Al2PAs (No. 156), +2.4% (11-20) biaxial strain, out-of-plane dimension fixed by PBEsol -> mean distance to the nearest neighbour 2.433 Å, shortest distance from P to its first shell of neighbours 2.423 Å, longest distance from P to its first shell of neighbours 2.440 Å
cubic CdF2, -3% [001] uniaxial strain, lateral dimensions fixed by PBEsol -> mean distance to the nearest neighbour 2.305 Å, shortest distance from F to its first shell of neighbours 2.305 Å, longest distance from F to its first shell of neighbours 2.305 Å
cubic Cs2AgInCl6, lattice fixed to that of Cs2AgBiCl6 by PBEsol -> mean distance to the nearest neighbour 2.830 Å, mean distance from the In site to its 6 nearest neighbours 2.569 Å
delafossite AgInO2 (No. 166), +3.6% (0001) biaxial strain, out-of-plane dimension fixed by PBEsol -> mean distance to the nearest neighbour 2.122 Å, shortest distance from Ag to its first shell of neighbours 2.087 Å, longest distance from Ag to its first shell of neighbours 2.087 Å